First-principles data

Formula	Symmetry	Case	Method	Result
CdScPdNi	F-43m, no. 216	-	PET-OMat-S (machine-learned potential)	G_Hill 21.10 GPa; VRH-averaged elastic modulus E 59.66 GPa; c11 119.2 GPa; c12 112.8 GPa; c44 55.97 GPa; Hill-averaged Poisson ratio 0.413
ordered Hf0.75Ti0.25P	P-6m2, no. 187	P-6m2 order with 50% unlike pairs	PET-OMAD-S (machine-learned potential)	G_Hill 80.75 GPa; VRH-averaged elastic modulus E 204.6 GPa; frequency of the highest optical mode at Γ in the computed cell 404.2 cm⁻¹; energy relative to the ordered P3m1 structure -0.075 meV/atom; Hill-averaged Poisson ratio 0.267; longitudinal sound velocity v_l (polycrystalline) 5.407 km/s